An ordered monolayer of the alkene C12H7F17 (Si-H* + R-CH=CH2 → Si-CH2CH2R*, R = 1H,1H,2H,2H-perfluorodecyl) on H-passivated Si(111) surface with one H per top-layer Si (2-molecule cell, 3.13 molecules/nm²) was studied in rev-vdW-DF2 (remark: this kind of calculation missed its lab check; such changes were mostly too negative), where its work function shift relative to the uncoated surface, from the vacuum potential step in the absence of band bending equals 0.67 eV.